DFT results

Zn$_5$S$_2$Te$_3$ (space group R3m, #160) by PET-OMAD-S (machine-learned potential) -> cell volume per atom 24.4 A^3/atom
SnGe$_5$Si$_2$ (space group P3m1, #156), P3m1-ordered, unlike-pair fraction 40% by GFN1-xTB (tight binding) -> cell volume per atom 24.5 A^3/atom